DFT results

gas-phase reaction HF + Si(OH)(OSiH3)3 → H2O + SiF(OSiH3)3, second reactant: a molecular model of a lone silanol; surface modeled: silica by ωB97X-D3(BJ) => activation entropy at 298 K and 1 bar relative to the separated reactants on the singlet surface -180.6 J/(mol K), ZPE correction to the singlet barrier height measured from the isolated reactants 8.7 kJ/mol
gas-phase reaction MoO2Br2 + Si(OH)(CH3)(OSiH3)2 → MoO2(OSi(CH3)(OSiH3)2)Br + HBr, second reactant: a molecular model of a silanol beside a methyl; surface modeled: a low-k organosilicate by ωB97X-D3(BJ) => activation entropy at 298 K and 1 bar relative to the separated reactants on the singlet surface -219.0 J/(mol K), ZPE correction to the singlet barrier height measured from the isolated reactants -7.4 kJ/mol
the gas-phase oxidative addition IrCp(CO) + H2 → IrH2Cp(CO) by ωB97X-D3(BJ) => ΔS‡(298 K, 1 bar) from separated reactants on the triplet surface -100.0 J/(mol K), ZPE correction to ΔH‡ (triplet surface, relative to separated reactants) 2.1 kJ/mol
the gas-phase protolysis WF6 + HCOOH → W(HCOO)F5 + HF by ωB97X-D3(BJ) (ωB97X-V for some structures) => activation entropy at 298 K and 1 bar relative to the separated reactants on the singlet surface -157.4 J/(mol K), ZPE correction to the singlet barrier height measured from the isolated reactants 2.6 kJ/mol
gas-phase reaction HF + Si(OH)3(Si(OH)3) → SiH(OH)3 + SiF(OH)3, second reactant: a molecular model of an oxygen vacancy, which is an Si-Si bond; surface modeled: silica by ωB97X-D3(BJ) => activation entropy at 298 K and 1 bar relative to the separated reactants on the singlet surface -154.3 J/(mol K), ZPE correction to the singlet barrier height measured from the isolated reactants 1.8 kJ/mol
gas-phase reaction CH3CH2SH + cyclo[NHSiH2NHSiH2] → CH3CH2SSiH2NHSiH2NH2, second reactant: a molecular model of a silazane ring of two Si; surface modeled: silicon nitride by ωB97X-D3(BJ) (remark: a structure keeps a stray imaginary mode) => activation entropy at 298 K and 1 bar relative to the separated reactants on the singlet surface -176.3 J/(mol K), ZPE correction to the singlet barrier height measured from the isolated reactants 0.1 kJ/mol
gas-phase oxidative-addition pathway from PtCl2(CO) + HCl to PtHCl3(CO) by ωB97X-D3(BJ) => activation entropy at 298 K and 1 bar relative to the separated reactants on the singlet surface -140.8 J/(mol K), ZPE correction to the singlet barrier height measured from the isolated reactants 3.1 kJ/mol
the gas-phase insertion WH2Cp2 + SiH2 → WH(SiH3)Cp2 by ωB97X-D3(BJ) => activation entropy at 298 K and 1 bar relative to the separated reactants on the singlet surface -160.9 J/(mol K), ZPE correction to the singlet barrier height measured from the isolated reactants 10.1 kJ/mol
gas-phase oxidative addition Ru(PhEt) + HI → RuH(PhEt)I, PhEt: ethylbenzene by ωB97X-D3(BJ) (ωB97X-V for some structures) => ΔS‡(298 K, 1 bar) from separated reactants on the triplet surface -116.4 J/(mol K), ZPE correction to ΔH‡ (triplet surface, relative to separated reactants) 2.1 kJ/mol
gas-phase reaction between MoOCl4 and H2O yielding the addition product Mo(OH)2Cl4 by ωB97X-D3(BJ) => activation entropy at 298 K and 1 bar relative to the separated reactants on the singlet surface -144.7 J/(mol K), ZPE correction to the singlet barrier height measured from the isolated reactants -1.1 kJ/mol
gas-phase protolysis Ir(MeCp)(cod) + CH3OH → Ir(CH3O)(cod) + MeCpH, MeCpH: 1-methylcyclopentadiene, cod: 1,5-cyclooctadiene by ωB97X-D3(BJ) => activation entropy at 298 K and 1 bar relative to the separated reactants on the singlet surface -176.4 J/(mol K), ZPE correction to the singlet barrier height measured from the isolated reactants -6.5 kJ/mol
vapor-phase abstraction reaction of Al(CH3)2Cl with hydrogen atoms producing Al(CH2)(CH3)Cl and H2 by ωB97X-D3(BJ) => activation entropy ΔS‡ at 298 K and 1 bar for the doublet pathway from isolated reactants -90.4 J/(mol K), vibrational zero-point component of Δ‡H on the doublet PES referenced to the separated reactants -5.2 kJ/mol
gas-phase abstraction Pt(MeCp)(CH3)3 + CH3 → Pt(MeCp)(CH2)(CH3)2 + CH4 by ωB97X-D3(BJ) => activation entropy ΔS‡ at 298 K and 1 bar for the doublet pathway from isolated reactants -148.6 J/(mol K), vibrational zero-point component of Δ‡H on the doublet PES referenced to the separated reactants -1.9 kJ/mol
the gas-phase reaction CoCp2 + Si(OH)(NH2)3 → Co(OSi(NH2)3)Cp + CpH, second reactant: a molecular model of a silanol on nitride; surface modeled: silicon nitride by ωB97X-D3(BJ) (remark: another of the model's groups binds in the highest saddle, which may lie too low) => activation entropy at 298 K and 1 bar (from separated reactants, quartet path) -171.1 J/(mol K), zero-point contribution to the activation enthalpy (from separated reactants, quartet path) -8.2 kJ/mol
gas-phase reaction WCl5 + Si(NH2)(OSiH3)3 → W(NH2)Cl4 + SiCl(OSiH3)3, second reactant: a molecular model of an amino group on oxide; surface modeled: silicon oxynitride by ωB97X-D3(BJ) => activation entropy ΔS‡ at 298 K and 1 bar for the doublet pathway from isolated reactants -215.1 J/(mol K), vibrational zero-point component of Δ‡H on the doublet PES referenced to the separated reactants 7.0 kJ/mol
gas-phase ligand-exchange reaction GeCl4 + SiH2I2 → GeCl3I + SiH2ClI by ωB97X-D3(BJ) => activation entropy at 298 K and 1 bar relative to the separated reactants on the singlet surface -169.0 J/(mol K), ZPE correction to the singlet barrier height measured from the isolated reactants 1.3 kJ/mol
vapor-phase reaction of Ir(acac)(CO)2 with SiH4 to form the oxidative-addition product IrH(SiH3)(acac)(CO)2, acac: acetylacetonate by ωB97X-D3(BJ) => activation entropy at 298 K and 1 bar relative to the separated reactants on the singlet surface -134.1 J/(mol K), ZPE correction to the singlet barrier height measured from the isolated reactants 3.1 kJ/mol
gas-phase reaction CH3CH2SH + SiH(NH2)3 → H2 + Si(NH2)3(SCH2CH3), second reactant: a molecular model of a hydride on nitride; surface modeled: silicon nitride by ωB97X-D3(BJ) => activation entropy at 298 K and 1 bar relative to the separated reactants on the singlet surface -185.9 J/(mol K), ZPE correction to the singlet barrier height measured from the isolated reactants -0.4 kJ/mol
the gas-phase reaction Mo(CO)5 + Si(OH)(CH3)(OSiH3)2 → MoH(OSi(CH3)(OSiH3)2)(CO)5, second reactant: a molecular model of a silanol beside a methyl; surface modeled: a low-k organosilicate by ωB97X-D3(BJ) => activation entropy at 298 K and 1 bar relative to the separated reactants on the singlet surface -195.2 J/(mol K), ZPE correction to the singlet barrier height measured from the isolated reactants -9.0 kJ/mol
gas-phase oxidative addition Ir(hfac)(CO)2 + H2 → IrH2(hfac)(CO)2, hfac: hexafluoroacetylacetonate by ωB97X-D3(BJ) => activation entropy at 298 K and 1 bar relative to the separated reactants on the singlet surface -110.4 J/(mol K), ZPE correction to the singlet barrier height measured from the isolated reactants 10.3 kJ/mol
gas-phase silylation Ni(CH2CHCH2)Cp + SiH4 → Ni(SiH3)Cp + CH3CHCH2 by ωB97X-D3(BJ) => ΔS‡(298 K, 1 bar) from separated reactants on the triplet surface -120.8 J/(mol K), ZPE correction to ΔH‡ (triplet surface, relative to separated reactants) -2.8 kJ/mol
the gas-phase reaction Si(CH3)3(OCH3) + SiH(NH2)3 → SiH(CH3)3 + Si(NH2)3(OCH3), second reactant: a molecular model of a hydride on nitride; surface modeled: silicon nitride by ωB97X-D3(BJ) => activation entropy at 298 K and 1 bar relative to the separated reactants on the singlet surface -200.6 J/(mol K), ZPE correction to the singlet barrier height measured from the isolated reactants 9.7 kJ/mol
abstraction reaction Zn(C2H5)2 + CH3 → Zn(CH3CH)(C2H5) + CH4 in the gas phase by ωB97X-D3(BJ) => activation entropy ΔS‡ at 298 K and 1 bar for the doublet pathway from isolated reactants -126.5 J/(mol K), vibrational zero-point component of Δ‡H on the doublet PES referenced to the separated reactants -3.1 kJ/mol
the gas-phase abstraction TaBr5 + CH3 → TaBr4 + CH3Br by ωB97X-D3(BJ) => activation entropy ΔS‡ at 298 K and 1 bar for the doublet pathway from isolated reactants -125.4 J/(mol K), vibrational zero-point component of Δ‡H on the doublet PES referenced to the separated reactants 10.3 kJ/mol
gas-phase reaction Si(CH3)3(OCH3) + C6H5OH → Si(CH3)3(OC6H5) + CH3OH, second reactant: a molecular model of a phenolic hydroxyl; surface modeled: an oxidised carbon mask, or a resist by ωB97X-D3(BJ) => activation entropy at 298 K and 1 bar relative to the separated reactants on the singlet surface -194.0 J/(mol K), ZPE correction to the singlet barrier height measured from the isolated reactants 2.7 kJ/mol
gas-phase ligand-exchange reaction IrCl(CO)3 + Zn(C2H5)2 → Ir(C2H5)(CO)3 + Zn(C2H5)Cl by ωB97X-D3(BJ) => activation entropy at 298 K and 1 bar relative to the separated reactants on the singlet surface -194.1 J/(mol K), ZPE correction to the singlet barrier height measured from the isolated reactants 2.3 kJ/mol
the gas-phase abstraction MoF6 + H → MoF5 + HF by ωB97X-D3(BJ) => activation entropy ΔS‡ at 298 K and 1 bar for the doublet pathway from isolated reactants -69.5 J/(mol K), vibrational zero-point component of Δ‡H on the doublet PES referenced to the separated reactants 3.3 kJ/mol
gas-phase ligand-exchange reaction TaCl5 + SiH2Cl2 → TaHCl4 + SiHCl3 by ωB97X-D3(BJ) => activation entropy at 298 K and 1 bar relative to the separated reactants on the singlet surface -174.3 J/(mol K), ZPE correction to the singlet barrier height measured from the isolated reactants 4.7 kJ/mol
the gas-phase reaction Si(OCH3)3(CH2CH2CH3) + Si(OH)(NH2)3 → Si(NH2)3(OSi(OCH3)2(CH2CH2CH3)) + CH3OH, second reactant: a molecular model of a silanol on nitride; surface modeled: silicon nitride by ωB97X-D3(BJ) => activation entropy at 298 K and 1 bar relative to the separated reactants on the singlet surface -227.1 J/(mol K), ZPE correction to the singlet barrier height measured from the isolated reactants 0.2 kJ/mol
gas-phase oxidative-addition pathway from Pt(CH3)2(CO)2 + NH3 to PtH(CH3)2(NH2)(CO)2 by ωB97X-D3(BJ) => activation entropy at 298 K and 1 bar relative to the separated reactants on the singlet surface -150.4 J/(mol K), ZPE correction to the singlet barrier height measured from the isolated reactants -4.0 kJ/mol
the gas-phase ligand exchange GaF3 + Si2H6 → GaHF2 + SiH3SiH2F by ωB97X-D3(BJ) => activation entropy at 298 K and 1 bar relative to the separated reactants on the singlet surface -149.9 J/(mol K), ZPE correction to the singlet barrier height measured from the isolated reactants 5.2 kJ/mol
the gas-phase abstraction CrO2Cl2 + H → CrO2Cl + HCl by ωB97X-D3(BJ) => activation entropy ΔS‡ at 298 K and 1 bar for the doublet pathway from isolated reactants -78.6 J/(mol K), vibrational zero-point component of Δ‡H on the doublet PES referenced to the separated reactants 1.2 kJ/mol